1. chernovite-(Y) (yttrium arsenate): derived from r2SCAN and from AFQMC on cohesion (with the RPA's size correction) AFQMC cohesive energy density 0.4401 eV/Å³